Formula  Case  Theory  Remark  Indium-115 quadrupolar coupling C_Q [MHz]
amorphous In-Zn-O with In:Zn = 5:1  In atom (bonded to 6 O; 3.24 Å from the defect) at an O vacancy holding one H (charge +1; as H on metal; the missing O was bonded to 1 In and 2 Zn; nearest metals Zn at 1.8 Å, Zn at 1.9 Å, In at 2.0 Å, In at 3.2 Å and In at 3.7 Å)  LAK on r2SCAN geometries  such values missed their lab check, which had only other elements; a learned potential made the glass  -216